DFT results

Compound & Case & Method & Remark & Signed vertical distance of O above the clean slab's top atoms [Å] & Nearest-neighbor O–Ir distance [Å] & d(O–O) to the nearest other atom of the adlayer [Å] & AIM atomic charge q_O [e] \\
\hline
TS geometry for migration of atomic oxygen into the IrAl(110) surface terminated by both Al and Ir & weakest-bound O_ads of 3 per cell (5.9 atoms nm⁻²), between its minimum-energy sites on the surface and in the first 2.15 Å below, coadsorbates staying on the surface & rev-vdW-DF2 & the saddle leads to a state with another adatom moved & -0.90 & 2.11 & 2.57 & -1.32 \\